First-principles data

cyclo[CH<sub>2</sub>CH<sub>2</sub>CH<sub>2</sub>CH<sub>2</sub>CH<sub>2</sub>] ring adsorbed on the Si-terminated TiSi<sub>2</sub>(111) surface (C54 structure) by r²SCAN+rVV10//rev-vdW-DF2 (remark: the same calculation in rev-vdW-DF2 missed its lab check) -> adsorption energy (negative if bound) -0.41 eV, formation energy (against CH4(g) and H2(g)) 3.52 eV
second transition state in the aqueous cleavage of the Al-O bond of Al(OH)2(H2O)-OSi(OH)3 (a cluster model of a silicate of Al) by HBr, 3 further explicit waters, etchant at 1 mol/L, its parts already together, a path on which the metal first binds the new group; at this point: Al-O breaks by B3LYP-D4/C-PCM -> Al-O distance (bond to the leaving group) 2.499 Å, magnitude of the imaginary frequency 86 cm-1
elementary step CH<sub>3</sub>N(CH<sub>2</sub>)CH<sub>2</sub>* + * → CH<sub>3</sub>N(CH)CH<sub>2</sub>* + H* on Mo(110) by harmonic transition-state theory on rev-vdW-DF2 (remark: this method missed its lab check on barriers) -> log10 of the forward rate constant in s⁻¹ (200 °C) 7.8, log10 of the forward rate constant in s⁻¹ (300 °C) 8.8, log10 of the forward rate constant in s⁻¹ (400 °C) 9.4, log10 of the backward rate constant in s⁻¹ (300 °C, per site at unit coverages) 4.4
Sn(NMe2)4 adsorbed on Si(100)-(2×1), with one H on each dimer atom, coverage 0.85 per nm², intact by rev-vdW-DF2//r²SCAN+rVV10 (remark: not checked against measurements; at best metastable, as a reacted form is lower in r2SCAN+rVV10) -> adsorption energy (negative if bound) -0.60 eV
a-InGaZnO<sub>4</sub> cooled at a rate of 270 × 10¹² K/s, O atom (bonded to 2 In and 1 Ga; 1.74 Å from the defect) at interstitial H (charge -1; as a hydroxyl; nearest metals In at 2.5 Å, In at 2.5 Å, In at 2.8 Å, Zn at 2.8 Å and In at 3.0 Å) by HSE06 on r²SCAN geometries (remark: such values missed their lab check; a learned potential made the glass; metals trap two of the electrons, and in HSE06 such forms are almost never as stable as charge +1) -> quadrupole coupling C_Q of ¹⁷O -2.82 MHz
amorphous SiO2 with 4.1 OH per nm², band of the skeletal bend at N bonded to two C and Hf (mixed with the skeletal bend at Hf bonded to five C, two N and O; one mode per cell) at the reacting site before the step O-H* + O-Hf(C5H5)(NMe2)2* → (O)2Hf(C5H5)(NMe2)* + HNMe2 (earlier: HfCp(NMe2)3 binds at O-H and loses NMe2 as HNMe2), 1.5 nm² cell by PBEsol (remark: not checked against measurements; one small patch, and a learned potential made the glass; less sure, as it couples to atoms that were held) -> infrared intensity (per cell, field normal to the surface) 4.1 km/mol
NbS (P-6m2), (11-20) top surface, current in that plane and perpendicular to [0001], single crystal with fully diffuse surfaces by r²SCAN + a Boltzmann size-effect model (remark: not checked against measurements; its bulk resistivity comes from a calculation that missed its lab check) -> square-wire resistivity at 295 K (5 nm wide) 43.2 μΩ cm, square-wire resistivity at 295 K (10 nm wide) 32.8 μΩ cm, square-wire resistivity at 295 K (20 nm wide) 27.7 μΩ cm
non-crystalline Ga-Zn oxide of metal composition Ga:Zn = 2:1, Ga atom (neighbours O at 1.84, 1.85 and 1.90 Å; H at 1.63 Å; nearest metal Ga at 3.12 Å; 1.63 Å from the defect) at an O vacancy holding one H (charge 0; as H on metal; the missing O was bonded to 3 Ga; nearest metals Ga at 1.6 Å, Ga at 1.9 Å, Ga at 2.1 Å, Ga at 3.6 Å and Ga at 3.6 Å) by HSE06 on r²SCAN geometries (remark: a learned potential made the glass; this form is never the stable one in HSE06) -> net s spin on the atom (in its PAW sphere) 0.031 electrons, net p spin on the atom (in its PAW sphere) 0.039 electrons, net d spin on the atom (in its PAW sphere) 0.008 electrons
ZrHfO<sub>4</sub> (Pc), Ta substituting for Hf, an ordered alloy, in its lowest form at each charge by HSE06 (remark: not checked against measurements) -> change in formation energy at a hydrostatic volume change of -1.5% (charge +1, Fermi level at the valence band top) -73 meV, change in formation energy at a hydrostatic volume change of +1.5% (charge +1, Fermi level at the valence band top) 61 meV, change in formation energy at -2% biaxial strain in the (001) plane (charge +1, Fermi level at the valence band top) -124 meV, change in formation energy at +2% biaxial strain in the (001) plane (charge +1, Fermi level at the valence band top) 60 meV, change in formation energy at -1% strain under uniaxial stress along [100] (charge +1, Fermi level at the valence band top) 11 meV, change in formation energy at +1% strain under uniaxial stress along [100] (charge +1, Fermi level at the valence band top) -15 meV
Ru(0001) with a quarter monolayer of atomic oxygen adsorbed at hcp hollows in a (2×2) arrangement, F atom (in F3S, which has no bond to the surface; bonded to S; one of 3 alike) of reacted SF6 (split into F3S (with no bond to the surface) and 3 × F (on Ru)), coverage 0.99 per nm² by r²SCAN ΔSCF on r²SCAN+rVV10 geometries (remark: not checked against measurements; other products may be lower) -> initial-state part of the F 1s shift (relative to F bonded to S in gaseous SF6, after adding the adsorbate-free surface's work function) 0.18 eV
unsupported 8-cation-layer (011) slab cleaved from ferroelectric o-HfO<sub>2</sub> (Pca21), polar axis c, with 3 × (O replaced by NH) on each face per 37 Å² cell by r²SCAN+rVV10 (remark: not checked against measurements) -> mean bond length in cation layer 7 (counted from the polarization's positive face) 2.157 Å, mean bond length in cation layer 8 (counted from the polarization's positive face) 2.135 Å
gas-phase reaction Al(CH3CH(CH2)CH3)2(hfac) → Al(CH3CH(CH2)CH3)(hfac)(CH3) + CH3CHCH2, hfac: hexafluoroacetylacetonate by ωB97M-V//PBE0-D3(BJ) (remark: not checked against measurements) -> reaction enthalpy at 298 K 79.5 kJ/mol
reaction Si(SiH<sub>3</sub>)(OH)<sub>2</sub>-SiH<sub>3</sub> + NH<sub>2</sub>O⁻ (Si-Si cleavage, aqueous, Si cluster model), 3 further explicit waters, etchant at 1 mol/L, associative path by DLPNO-CCSD(T)/CBS//B3LYP-D4 plus ωB97M-V/SMD solvation (remark: this method missed its lab check; the change with temperature is unreliable) -> log10 of the Eyring rate per bond in s⁻¹ (80 °C, 1 mol/L of etchant) 7.2
monoclinic ZrO2 (P21/c), vacancy of Zr next to interstitial H, charge -3, C1 symmetry, atom: the defect's H, with 1 O as neighbours by r2SCAN (remark: the structure may be metastable in r2SCAN) -> on-site force constant (stiffest axis, with all other atoms held) 39.2 eV/Å², on-site force constant (middle axis, with all other atoms held) 3.25 eV/Å², on-site force constant (softest axis, with all other atoms held) 1.67 eV/Å², harmonic zero-point energy with H less that with D 86 meV
gaseous Zr(NHMe)(OMe)3 by PBE0-D3(BJ) -> Zr-N distance (centre to ligand) 2.045 Å, Zr-O distance (centre to ligand) 1.925 Å, intrinsic atomic orbital charge on the central Zr 1.57 e, Bader charge on the central Zr 2.59 e
amorphous form of In<sub>2</sub>O<sub>3</sub>, O atom (bonded to 3 In at 2.06 to 2.17 Å), defect-free, quenched sample 3 by HSE06 on r²SCAN geometries (remark: such values missed their lab check; a learned potential made the glass) -> quadrupole coupling C_Q of ¹⁷O 2.76 MHz
gas-phase ion-pair dissociation e⁻ + AlCl₃(CO) → AlCl₂(CO)⁺ + Cl⁻ + e⁻ by r²SCAN-D4//ωB97X-D3(BJ) (remark: not checked against measurements) -> thermochemical threshold energy at 0 K 8.56 eV
hydrogen-free silicon oxycarbide glass with 9 atomic percent carbon (simulated as Si<sub>42</sub>C<sub>10</sub>O<sub>64</sub>), reaction Si-C + HF → Si-F + H-C of one molecule with one Si-C bond, at one 1.89 Å bond picked as typical, with the attacked Si bonded to 2 O and 2 C, and the leaving C to 4 Si at angles of 82°, 112° and 120° to the bond, with the molecule beside it, before it reacts by r²SCAN+rVV10 (remark: the glass is a bond-switching model) -> distance from the attacked Si to the leaving C 1.89 Å, distance from the attacked Si to the molecule's F 4.28 Å, distance from the molecule's F to the transferred H 0.94 Å, distance from the leaving C to the transferred H 5.31 Å
beta-Si<sub>3</sub>N<sub>4</sub>, Zn substituting for Si, net spin 1 μB at charge +1 and 2 μB at charge 0 by HISS (remark: the spin is unsure; a lower electronic state was found; such values missed their lab check) -> relaxation energy (charge 0, from the geometry of charge +1) 4.53 eV
clean W(110), surface W atom (bonded to 10 W, and to W and Cl of the adsorbate; level with the adsorbate-free surface's top heavy atom; one of 2 alike) beside reacted WCl5 (split into Cl3W (on W) and 2 × Cl (on W)), coverage 0.88 per nm² by RPBE ΔSCF on r²SCAN+rVV10 geometries (remark: its lab check passed, but had no case like this; other products may be lower) -> core-level W 4f7/2 binding energy (from the Fermi level, calibrated to one measured line) 31.18 eV, core-level W 4f7/2 binding-energy shift (relative to the substrate's own line) -0.21 eV
Hf<sub>0.5</sub>Zr<sub>0.5</sub>O<sub>2</sub>, polar orthorhombic phase (Pca21), (001) film at -1% biaxial strain, one quasi-random Hf16Zr16O64 cell, lowest unconstrained path found for polarization reversal in 32 formula units by PBEsol (remark: not checked against measurements) -> switching barrier 30.4 meV per formula unit
one S-for-Si substitution 4.1 Å deep in NbSi<sub>2</sub>(10-12) with Si termination by RPBE on rescaled rev-vdW-DF2 geometries (remark: the same calculation in rev-vdW-DF2 missed its lab check on pure metals) -> substitution energy (S taken from gaseous H2S minus H2, Si returned to solid Si) 0.93 eV
amorphous oxide with a metal composition of In:Ga:Zn = 5:1:3, O atom (neighbours Ga at 1.82 Å (which has 4 O), In at 2.18 Å (6 O), In at 2.21 Å (6 O); 2.76 Å from the defect) at an O vacancy (charge 0; the missing O was bonded to 2 In and 1 Zn; nearest metals In at 1.4 Å, In at 2.1 Å, Zn at 2.2 Å, In at 3.2 Å and Zn at 3.3 Å), 1 eV broadening, energy scale calibrated to ZnO's measured peak by r²SCAN with half a core hole (remark: such values missed their lab check; a learned potential made the glass) -> onset of the O K-edge absorption (where the cross-section reaches 0.25 Mb) 532.15 eV, centroid of the O K-edge absorption (over 528 to 548 eV) 538.22 eV, peak energy of the O K-edge absorption (1st of 3 peaks) 534.4 eV, peak energy of the O K-edge absorption (2nd of 3 peaks) 539.2 eV, peak energy of the O K-edge absorption (3rd of 3 peaks) 545.1 eV
gaseous Ni(dmap), name: (1-dimethylamino-2-propoxo)nickel by ωB97X-D3(BJ) -> Ni-O distance 1.856 Å, Ni-N distance 2.017 Å, N-Ni-O angle 94 degrees